DFT results

Task: estimate the r2SCAN meta-GGA result for Sn substituting for Ga (site 2 of 2) in Sc2InGa2N5 (space group R3m) (1 in 8).
Answer: substitution energy 2.11 eV

Task: estimate the rev-vdW-DF2 result for GeSb2Se2Te2 (space group R3m).
Answer: bulk modulus 36 GPa

Task: estimate the DFT-LDA result for the point defect V_O^0 (site 4 of 4) in Mg7ZnO8 (space group C2/m) (calculated in a cell of 32 atoms).
Answer: theoretical widest gap near the Fermi level 2.463 eV and theoretical gap between filled and empty levels 2.463 eV

Task: estimate the DFT (PBEsol) result for a (001)-oriented surface of wolframite-type nickel(II) tungstate (d_slab = 4.9 Å) (remark: not the ground state).
Answer: mean distance to the nearest neighbour 1.799 Å, distance between the film's outermost nuclei 4.220 Å and shortest distance between two atoms 1.779 Å